Calculated properties

amorphous SiO<sub>2</sub> surface with 4.1 OH groups per nm², band of the symmetric C-H stretch of CH2 bonded to two C (mixed with the symmetric C-H stretch of CH3 bonded to C; one mode per cell) at the reacting site before the step O-H* + O-Si(nPr)Cl2* → (O)2Si(nPr)Cl* + HCl (earlier: Si(nPr)Cl3 binds at O-H and loses Cl as HCl), 1.5 nm² cell
functional: GGA-PBEsol
remark: not checked against measurements; one small patch, and a learned potential made the glass; rough, from few k-points
integrated IR absorption intensity per cell, summed over both in-plane polarisations: 7.3 km/mol

amorphous Al<sub>2</sub>O<sub>3</sub> surface with 7.2 OH groups per nm², band of the bend of OH bonded to two Al (the 4th highest in wavenumber of 4 such; one mode per cell) at the reacting site after the step O-H* + HfCl4 → O-HfCl3* + HCl, 1.1 nm² cell
functional: r2SCAN+rVV10
remark: not checked against measurements; one small patch, and a learned potential made the glass; other bonds also changed, which the equation doesn't show; the product may have lower forms
IR intensity per cell with the field normal to the surface: 1.8 km/mol

amorphous InGaZnO<sub>4</sub> surface with 6.9 OH groups per nm², band of the Ga-O stretch of OH bonded to Ga (the lower in wavenumber of 2 such; one mode per cell) at the reacting site before the step O-GaMe2* + H2O → O-GaMe(OH)* + CH4 (earlier: GaMe3 binds at O-H and loses Me as CH4), 1.2 nm² cell
functional: r2SCAN+rVV10
remark: not checked against measurements; one small patch, and a learned potential made the glass
IR intensity per cell with the field normal to the surface: 12 km/mol

AlN(10-10) passivated with one NH<sub>2</sub> group on every outermost Al and one H atom on every outermost N, band of the antisymmetric N-H stretch of hydrogen-bonded NH2 bonded to Al and Hf (one mode per cell) at the reacting site after the step N-H* + N-Hf(NH2)3* → (N)2Hf(NH2)2* + NH3 (earlier: HfCl4 binds at N-H and loses Cl as HCl, then NH3 replaces the grafted group's Cl with NH2, releasing HCl (three times)), 0.9 nm² cell
functional: GGA-PBEsol
remark: not checked against measurements; the product may have lower forms
IR intensity per cell with the field normal to the surface: 0.2 km/mol

(001) face of silicon (2×1 structure, rest of the surface covered with H), band of the twist of GeH2 bonded to two Ge (one mode per cell) at the reacting site after the step Ge2H6(g) → Ge2H5* + H* (at the two atoms of one dimer (bare Si and bare Ge)), 2.4 nm² cell
functional: GGA-PBEsol
remark: not checked against measurements; the product may have lower forms; rough, from few k-points
integrated IR absorption intensity per cell, summed over both in-plane polarisations: 12 km/mol

hydroxylated m-HfO<sub>2</sub>(-111) with 2.3 terminal and 2.3 bridging OH groups per nm², band of the rock of CH2 bonded to C and Si (mixed with the rock of CH3 bonded to C; rock of CH2 bonded to two C; the higher in wavenumber of 2 such; one mode per cell) at the reacting site after the step O-H* + Si(nPr)Cl3 → O-Si(nPr)Cl2* + HCl, 1.3 nm² cell
functional: rev-vdW-DF2
remark: not checked against measurements; the product may have lower forms
IR intensity per cell with the field normal to the surface: 2.2 km/mol

bare MgO(100), band of the rock of CH3 bonded to Mg and Si (mixed with the rock of CH3 bonded to Si; the higher in wavenumber of 2 such; one mode per cell) at the reacting site after the step SiMe3(NMe2) → SiMe3* + NMe2*, 1.4 nm² cell
functional: rev-vdW-DF2
remark: not checked against measurements; the product may have lower forms
IR intensity per cell with the field normal to the surface: 0.0 km/mol

O/Ru(0001) at θ = 1/4 ML, hcp hollow sites, (2×2), band of the rock of CH3 bonded to N (mixed with the antisymmetric N-C stretch of CH3 bonded to N; the 3rd highest in wavenumber of 3 such; 2 modes per cell) at the reacting site after the step SiMe3(NMe2) → SiMe3* + NMe2*, 1.0 nm² cell
functional: r2SCAN+rVV10
remark: not checked against measurements; the product may have lower forms
IR intensity per cell with the field normal to the surface: 0.2 km/mol

(0001) surface of β-Si<sub>3</sub>N<sub>4</sub> bearing 6.0 NH<sub>2</sub> and 6.0 NH per square nanometer, band of the Si-N stretch of NH2 bonded to Si (one mode per cell) at the reacting site after the step N-H* + SiMe3Cl → N-SiMe2Cl* + CH4, 1.5 nm² cell
functional: r2SCAN+rVV10
remark: not checked against measurements; the product may have lower forms
IR intensity per cell with the field normal to the surface: 16 km/mol